DFT results

SevenNet-l3i5 (machine-learned potential) run on Hf3PO (Cmcm) finished: bulk modulus B_0 = 172 GPa
DFT-LDA run on IrSF (P3m1) (remark: doubtful: it relaxed to a cell whose proportions differ from the given one's by over 8%) finished: bulk modulus B_0 = 86 GPa
r²SCAN+D3(BJ) run on HfS2 (P-3m1), on the lattice of PtS2 finished: bulk modulus B_0 = 115 GPa
SevenNet-l3i5 (machine-learned potential) run on Ni3Ag2Cu2 (I4mm) finished: bulk modulus B_0 = 138 GPa
r²SCAN run on Ba2SrCaTe4 (P2/m) finished: bulk modulus B_0 = 34 GPa
rVV10 run on C4H24Cl2N8NiO8Se4 (P-1) finished: bulk modulus B_0 = 20 GPa
HSE run on Ca4SbSe2Cl (I4/mmm) finished: bulk modulus B_0 = 42 GPa
MACE-MPA-0 (machine-learned potential) run on Ba2LaCoO6 (Fm-3m) finished: bulk modulus B_0 = 106 GPa